- amorphous InGaZnO4, O atom (bonded to 2 In and 1 Ga; 3.87 Å from the defect) at an O vacancy (charge +2; the missing O was bonded to 3 In; nearest metals In at 2.1 Å, In at 2.2 Å, In at 2.2 Å, Zn at 3.0 Å and In at 3.2 Å): r2SCAN (remark: not checked against measurements; a learned potential made the glass; without the cell's charged background, about 0.2 eV higher per unit of positive charge; with the core hole its sign may differ) O 1s binding energy shift in the initial-state approximation, relative to the O mean in the pristine film -0.21 eV, initial-state O 1s core-level binding energy shift relative to the same atom in the defect-free structure -0.41 eV